Simulation summary

formula; space group; method; result
D019 YMg₃; -; r²SCAN; "average Bader charge of Y 1.03 e; average Bader charge of Mg -0.34 e"
tetragonal MnRuIr₂ intermetallic; I4/mmm; r²SCAN; "average Bader charge of Mn 0.93 e; average Bader charge of Ru 0.11 e; average Bader charge of Ir -0.52 e"
orthorhombic magnesium manganese selenide Mg₃MnSe₄; Pmn2₁; r²SCAN+rVV10; "average Bader charge of Mg 1.65 e; average Bader charge of Mn 1.15 e; average Bader charge of Se -1.53 e"
tetragonal palladium tin telluride Pd₁₅Sn₄Te; P4/mmm; r²SCAN; "average Bader charge of Pd -0.25 e; average Bader charge of Sn 0.87 e; average Bader charge of Te 0.30 e"
tetragonal MgPt₉Sn₂ intermetallic; P4/mmm; r²SCAN; "average Bader charge of Mg 1.66 e; average Bader charge of Pt -0.46 e; average Bader charge of Sn 1.24 e"
monoclinic strontium lanthanum silver sulfide SrLaAgS₃; C2/m; r²SCAN+rVV10; "average Bader charge of Ag 0.35 e; average Bader charge of Sr 1.55 e; average Bader charge of La 1.89 e; average Bader charge of S -1.27 e"
monoclinic Ti₆Pt₅Ga intermetallic; C2/m; r²SCAN; "average Bader charge of Ti 1.35 e; average Bader charge of Pt -1.53 e; average Bader charge of Ga -0.44 e"
Sr2Ni2Ir; C2/c; r²SCAN; "average Bader charge of Sr 1.29 e; average Bader charge of Ni -0.61 e; average Bader charge of Ir -1.36 e"
orthorhombic cesium rubidium strontium chloride CsRb₂SrCl₅; Immm; r²SCAN+rVV10; "average Bader charge of Cs 0.90 e; average Bader charge of Rb 0.87 e; average Bader charge of Sr 1.59 e; average Bader charge of Cl -0.84 e"
ZrIrPdIn; F-43m; r²SCAN; "average Bader charge of Zr 1.76 e; average Bader charge of Ir -1.55 e; average Bader charge of Pd -0.75 e; average Bader charge of In 0.54 e"
orthorhombic Pd₄CuZn₈ intermetallic; Pmm2; r²SCAN; "average Bader charge of Pd -0.56 e; average Bader charge of Cu -0.07 e; average Bader charge of Zn 0.29 e"
monoclinic potassium lead uranium sulfide K₃Pb₂US₆; C2/m; r²SCAN+rVV10; "average Bader charge of K 0.81 e; average Bader charge of Pb 1.07 e; average Bader charge of U 2.18 e; average Bader charge of S -1.12 e"
In3NpF7; Cm; r²SCAN+U; "average Bader charge of In 0.90 e; average Bader charge of Np 2.78 e; average Bader charge of F -0.78 e"
orthorhombic InSn₄ intermetallic; Immm; r²SCAN; "average Bader charge of In 0.11 e; average Bader charge of Sn -0.03 e"
monoclinic thallium neptunium tin selenide TlNpSnSe₃; P2₁/m; r²SCAN+rVV10; "average Bader charge of Tl 0.56 e; average Bader charge of Np 1.76 e; average Bader charge of Sn 0.73 e; average Bader charge of Se -1.02 e"
monoclinic C₁₁H₁₂N₄; C2/c; r²SCAN+rVV10; "average Bader charge of C 0.39 e; average Bader charge of H 0.08 e; average Bader charge of N -1.32 e"
Na3Ca3AlAs4; P63mc; r²SCAN+rVV10; "average Bader charge of Na 0.81 e; average Bader charge of Ca 1.41 e; average Bader charge of Al 1.99 e; average Bader charge of As -2.16 e"
SrTiV2O8; P-3m1; r²SCAN; "average Bader charge of Sr 1.70 e; average Bader charge of Ti 2.42 e; average Bader charge of V 2.28 e; average Bader charge of O -1.08 e"
Mg2HfZr; P4mm; r²SCAN; "average Bader charge of Mg 0.48 e; average Bader charge of Hf -0.97 e; average Bader charge of Zr 0.00 e"
monoclinic barium titanium vanadium sulfide Ba₂TiVS₆; C2/m; r²SCAN; "average Bader charge of Ba 1.55 e; average Bader charge of Ti 1.84 e; average Bader charge of V 1.61 e; average Bader charge of S -1.09 e"
orthorhombic La₃BiO₄Cl₄; Amm2; r²SCAN; "average Bader charge of La 2.15 e; average Bader charge of Bi 1.92 e; average Bader charge of O -1.32 e; average Bader charge of Cl -0.78 e"
orthorhombic francium nickel selenide Fr₂Ni₃Se₄; Fmmm; r²SCAN+rVV10; "average Bader charge of Fr 0.78 e; average Bader charge of Ni 0.34 e; average Bader charge of Se -0.65 e"
hexagonal scandium aluminum telluride Sc₆AlTe₂; P6̄2m; r²SCAN; "average Bader charge of Sc 1.15 e; average Bader charge of Al -3.08 e; average Bader charge of Te -1.91 e"
tetragonal ScHf₃Ga₁₂ intermetallic; P4mm; r²SCAN; "average Bader charge of Sc 1.39 e; average Bader charge of Hf 1.29 e; average Bader charge of Ga -0.44 e"